DFT results

[DFT-PBE] Cu6PtRh (P-6m2): density of states N(E) averaged over approximately EF ± 0.2 eV = 0.574 states/eV per atom
[DFT-r2SCAN] CsCl-type MgSc: density of states N(E) averaged over approximately EF ± 0.2 eV = 1.071 states/eV per atom, average vF = 3.708 10⁵ m/s, direction-averaged ωp = 4.529 eV, directionally averaged resistivity–mean free path product = 10.02 10⁻¹⁶ Ω m²
[DFT-PBEsol] hcp Re (P63/mmc), pressurized to 7.5 GPa: density of states N(E) averaged over approximately EF ± 0.2 eV = 0.772 states/eV per atom, direction-averaged ωp = 7.897 eV, ωp (basal plane) = 7.281 eV, c-axis Drude plasma frequency = 9.003 eV, directionally averaged resistivity–mean free path product = 5.716 10⁻¹⁶ Ω m², resistivity–mean free path product in the basal plane = 6.682 10⁻¹⁶ Ω m²
[DFT-PBEsol] CTaW (P3m1): density of states N(E) averaged over approximately EF ± 0.2 eV = 0.325 states/eV per atom, average vF = 6.769 10⁵ m/s, G_Hill = 175.8 GPa, polycrystalline Young's modulus (Hill) = 441.6 GPa, elastic modulus C11 = 546.5 GPa, elastic modulus C12 = 146.4 GPa
[DFT (LDA)] AlNi2Zr (Fm-3m), lattice parameters set to ZrNi2Ga values: density of states N(E) averaged over approximately EF ± 0.2 eV = 0.777 states/eV per atom, average vF = 3.414 10⁵ m/s, maximum spin magnetic moment on a single atom = 0.000 μB
[WC] LiAg (Pm-3m), on the lattice of MgAg: density of states N(E) averaged over approximately EF ± 0.2 eV = 0.294 states/eV per atom, direction-averaged ωp = 6.902 eV, directionally averaged resistivity–mean free path product = 11.26 10⁻¹⁶ Ω m²
[DFT (LDA)] In2Ni (I4/mcm) (remark: doubtful): density of states N(E) averaged over approximately EF ± 0.2 eV = 0.435 states/eV per atom
[AM05] φ-AgIn2: density of states N(E) averaged over approximately EF ± 0.2 eV = 0.399 states/eV per atom
[DFT-r2SCAN] Ni2SnTi (Fm-3m): density of states N(E) averaged over approximately EF ± 0.2 eV = 0.612 states/eV per atom, average vF = 3.361 10⁵ m/s
[AM05] stumpflite (PtSb): density of states N(E) averaged over approximately EF ± 0.2 eV = 0.445 states/eV per atom, average vF = 8.230 10⁵ m/s, G_Hill = 30.13 GPa, polycrystalline Young's modulus (Hill) = 84.13 GPa, elastic modulus C11 = 161.4 GPa, elastic modulus C12 = 120.4 GPa
[rSCAN] Al5TaTiZr (P4/mmm): density of states N(E) averaged over approximately EF ± 0.2 eV = 0.386 states/eV per atom
[DFT-r2SCAN] AlB2-type B2Hf: density of states N(E) averaged over approximately EF ± 0.2 eV = 0.096 states/eV per atom, direction-averaged ωp = 4.828 eV, ωp (basal plane) = 4.907 eV, c-axis Drude plasma frequency = 4.668 eV, directionally averaged resistivity–mean free path product = 21.73 10⁻¹⁶ Ω m², resistivity–mean free path product in the basal plane = 21.06 10⁻¹⁶ Ω m²
[DFT-PBEsol] alpha-Sn, pressurized to 2 GPa: density of states N(E) averaged over approximately EF ± 0.2 eV = 0.051 states/eV per atom, G_Hill = 21.95 GPa, polycrystalline Young's modulus (Hill) = 57.62 GPa, elastic modulus C11 = 71.75 GPa, elastic modulus C12 = 40.95 GPa, elastic modulus C44 = 27.83 GPa [measured: Sn (I41/amd) at ambient pressure: shear modulus = 17.2 GPa, Young's modulus = 44.3 GPa (tensile); Sn (cubic, Fd-3m) at ambient pressure: C11 = 69 GPa (single crystal); Sn (diamond, Fd-3m) at ambient pressure: C12 = 29 GPa; Sn (gray tin, Fd-3m) at ambient pressure: C44 = 36.2 GPa (300 K)]
[r2SCAN+rVV10] full-Heusler HfNi2Sn (Fm-3m): density of states N(E) averaged over approximately EF ± 0.2 eV = 0.486 states/eV per atom, average vF = 4.217 10⁵ m/s
[DFT-r2SCAN] AuTi (P4/nmm), lattice parameters set to TiCu values: density of states N(E) averaged over approximately EF ± 0.2 eV = 0.401 states/eV per atom, average vF = 5.288 10⁵ m/s
[WC] Heusler AlHfNi2 (Fm-3m): density of states N(E) averaged over approximately EF ± 0.2 eV = 0.712 states/eV per atom, average vF = 3.940 10⁵ m/s